{"compound": "first intermediate in the cleavage of the Si–Ge bond of the SiGe cluster model SiH(SiH3)2-GeH3 by HF in aqueous solution", "system": "3 further explicit waters, etchant at 1 mol/L, associative path; at this point: adduct", "method": "B3LYP-D4/C-PCM", "Si–Ge distance to the leaving group [Å]": 2.579, "length of the new Si-F bond [Å]": 1.871, "angle of the new bond relative to the bond to the leaving group [°]": 176}
{"compound": "benzaldehyde adsorbed on Si(100)-(2×1), with one H on each dimer atom", "system": "undissociated, 0.85 molecules/nm²", "method": "rev-vdW-DF2//r2SCAN+rVV10", "remark": "not checked against measurements; at best metastable, as a reacted form is lower in r2SCAN+rVV10", "Ead (negative values indicate attraction to the surface) [eV]": -0.39}
{"compound": "O-deficient site (V_O) with 2 H added, close to the monoclinic HfO2(001)/a-SiO2 interface", "system": "0.5 Å from interface 2, on the monoclinic HfO2 side", "method": "r²SCAN", "remark": "one site in one model; includes a wider rearrangement of the stack; a nearby site is lower; a lower state of another sort isn't counted; not checked against measurements", "passivation energy gain relative to 2 free H atoms (positive = bound), for charge +2 both with and without the added atoms [eV]": 5.94}
{"compound": "dissociative ionization channel e⁻ + [InF3]2(g) → InF3⁺(g) + InF3(g) + 2 e⁻", "method": "PBE0-D3(BJ)//ωB97X-D3(BJ)", "remark": "not checked against measurements", "thermochemical threshold Eth(0 K) [eV]": 14.73}
{"compound": "gas-phase dissociative electron attachment e⁻ + BMe(OMe)2 → B(OMe)2 + CH3⁻", "method": "B2GP-PLYP-D3(BJ)//ωB97X-D3(BJ)", "remark": "not checked against measurements", "thermochemical threshold Eth(0 K) [eV]": 4.45}
{"compound": "gas-phase dissociative electron attachment e⁻ + Ta(NtBu)(NH2)3 → Ta(NH2)3⁻ + NtBu", "method": "PBE0-D3(BJ)//ωB97X-D3(BJ)", "remark": "not checked against measurements", "thermochemical threshold Eth(0 K) [eV]": 6.07}
{"compound": "GaN (0001) growth surface, 2×2, with N adatoms and H surface coverage", "system": "neutral Ca atom on Ga's site, in-plane supercell area 1.05 nm²", "method": "HSE06-D3(BJ)//r2SCAN+rVV10", "remark": "r2SCAN+rVV10 missed its lab check; includes a rearrangement of the surface; its electronic state is in doubt; other bonds change too; the polar slab has an unscreened field", "segregation energy from the fifth atomic layer to the top atomic layer (a covered site) (negative if favourable) [eV]": -1.83}
{"compound": "vapor-phase elimination of atomic Cl from TaCl4(OH) to give TaCl3(OH)", "method": "PBE0-D3(BJ)//ωB97X-D3(BJ)", "remark": "not checked against measurements", "bond strength (BDE, 0 K) [eV]": 3.83}
{"compound": "β-Si3N4(0001) with 6.0 NH2 and 6.0 NH per nm²", "system": "etch step (*N)2(*NH)Si(NH2) + SF4(g) → (*N)2(*NH)SiF + SF3(NH2)(g) (SF4 replacing NH2), 1.50 nm² cell", "method": "r2SCAN+rVV10", "Bader charge of the reacting Si atom at the transition state [e]": 3.22, "Bader charge of the reacting N atom at the transition state [e]": -1.40, "Bader charge of the reacting S atom at the transition state [e]": 2.21, "Bader charge of the reacting F atom at the transition state [e]": -0.78}
{"compound": "amorphous InGaZnO4", "system": "O atom (bonded to 1 In, 2 Ga and 1 Zn; 2.83 Å from the defect) at interstitial H (charge -1; as H on metal; nearest metals In at 1.9 Å, In at 1.9 Å, Ga at 2.8 Å, Ga at 2.8 Å and Zn at 3.2 Å)", "method": "r²SCAN", "remark": "such values missed their lab check; a learned potential made the glass; usually not the lowest form at this charge; includes a lasting rearrangement of the glass", "C_Q (e²qQ/h) of ¹⁷O [MHz]": -2.47, "electric field gradient asymmetry parameter": 0.25}
{"compound": "O-deficient site (V_O) with added N close to the a-SiO2/a-InGaZnO4 interface", "system": "d_int = 6.4 Å (in a-InGaZnO4, from interface #1)", "method": "TASK", "remark": "one site in one model; shallow levels aren't counted; includes a wider rearrangement of the stack", "stable charge state at the VBM of amorphous InGaZnO4 [e]": 4, "stable charge state with the Fermi level at the conduction band minimum of a-InGaZnO4 [e]": -1}
{"compound": "a-InGaO (In:Ga = 3:1)", "system": "H atom (of a hydroxyl; nearest O at 1.003 and 1.68 Å; its O has In at 2.13 Å (which has 6 O), In at 2.27 Å (6 O), In at 2.30 Å (6 O)) at interstitial H (charge +1; as a hydroxyl; nearest metals In at 2.5 Å, In at 2.7 Å, In at 2.7 Å, In at 2.9 Å and In at 3.0 Å)", "method": "LAK on r2SCAN geometries", "remark": "such values missed their lab check, which had only other elements; a learned potential made the glass; includes a lasting rearrangement of the glass", "C_Q(²H) [MHz]": 0.185, "electric field gradient asymmetry parameter": 0.05}